cubic Ge1 O3 Sn1 [Pm-3m]
functional: HSE06 hybrid DFT
remark: doubtful: two programs disagree under PBEsol
index of refraction at 589 nm: 2.427